According to LDA, a 2D form of titanium tin sulfide (TiSn2S6) (both in-plane lattice constants changed by -0.75%) has an electron affinity of 5.99 eV.